DFT results

r²SCAN run on interstitial O near the a-SiO2/a-InGaZnO4 interface, 1.2 Å into the amorphous InGaZnO4 from interface 1, bonded to 1 In + 1 O at charge +2, bonded to 2 Ga + 1 In at charge -2 (remark: one site in one model; the glass itself may hold the carrier; the defect moves or rebonds away from this site; the same calculation in HSE06 missed its lab check) finished: (+1/0) charge transition level above the a-InGaZnO4 VBM = 0.37 eV